Computed values

marcasite iron disulfide (Pnnm), S-site Se, 1 in every 16 substituted by PBEsol => theoretical largest spacing between adjacent energy levels near the Fermi level 0.874 eV, theoretical energy of the lowest unoccupied state relative to the highest occupied state 0.874 eV
monoclinic SnSi$_{4}$Ge$_{5}$ (Cm), neutral Si vacancy (site 2 of 2), 30 atoms/cell by GFN1-xTB (tight binding) => theoretical largest spacing between adjacent energy levels near the Fermi level 0.233 eV, theoretical energy of the lowest unoccupied state relative to the highest occupied state 0.000 eV
rhombohedral sodium thallium oxide NaTlO$_{2}$ (R$\bar{3}$m), Tl-site In, 1 in every 7 substituted by HSE06@PBE => theoretical largest spacing between adjacent energy levels near the Fermi level 1.927 eV, theoretical energy of the lowest unoccupied state relative to the highest occupied state 1.927 eV
Zr2IrAuSn2 (R3m), neutral Sn vacancy (10-fold site), 24-atom cell by PBE => theoretical largest spacing between adjacent energy levels near the Fermi level 0.461 eV, theoretical energy of the lowest unoccupied state relative to the highest occupied state 0.000 eV
tetragonal strontium copper oxide SrCu$_{2}$O$_{2}$ (I4$_{1}$/amd), O-site N, doped with 12.5% nitrogen by TPSS => theoretical largest spacing between adjacent energy levels near the Fermi level 1.511 eV, theoretical energy of the lowest unoccupied state relative to the highest occupied state 0.000 eV; vs experiment: undoped SrCu2O2 (tetragonal, I41/amd): optical gap = 3.3 eV (direct, approximate)
defect chalcopyrite cadmium gallium selenide, neutral Se vacancy, 35 atoms/cell by LDA => theoretical largest spacing between adjacent energy levels near the Fermi level 1.405 eV, theoretical energy of the lowest unoccupied state relative to the highest occupied state 1.405 eV; vs experiment: undoped CdGa2Se4 (defect chalcopyrite, I-4): band gap = 2.32 eV (direct, unpolarized optical absorption)
trigonal indium gallium nitride InGa$_{2}$N$_{3}$ (P3m1), In-site Pb (site 1 of 2), 1 in every 6 substituted by HSE03 => theoretical largest spacing between adjacent energy levels near the Fermi level 0.923 eV, theoretical energy of the lowest unoccupied state relative to the highest occupied state 0.000 eV
rhombohedral MgB$_{2}$TiO$_{6}$ (R$\bar{3}$), Mg-site Cu, doped with 25% copper by PBEsol => theoretical largest spacing between adjacent energy levels near the Fermi level 1.583 eV, theoretical energy of the lowest unoccupied state relative to the highest occupied state 0.000 eV
tetragonal yttrium scandium indium nitride YScInN$_{3}$ (I4mm), Sc-site Ti, 1 in every 5 substituted by PBE => theoretical largest spacing between adjacent energy levels near the Fermi level 0.613 eV, theoretical energy of the lowest unoccupied state relative to the highest occupied state 0.000 eV
monoclinic SnGe$_{3}$S$_{2}$Se$_{2}$ (Pm), neutral Sn on the Ge site (site 4 of 4), 32 atoms/cell by LDA => theoretical largest spacing between adjacent energy levels near the Fermi level 0.838 eV, theoretical energy of the lowest unoccupied state relative to the highest occupied state 0.838 eV
monoclinic Pb$_{4}$S$_{2}$SeTe (P2/m), neutral Pb vacancy (next to 3 S, 1 Se and 2 Te), 32 atoms/cell by PBE => theoretical largest spacing between adjacent energy levels near the Fermi level 0.531 eV, theoretical energy of the lowest unoccupied state relative to the highest occupied state 0.000 eV
zinc thiogallate, two-dimensional structure by PBEsol => theoretical largest spacing between adjacent energy levels near the Fermi level 1.187 eV, theoretical energy of the lowest unoccupied state relative to the highest occupied state 1.187 eV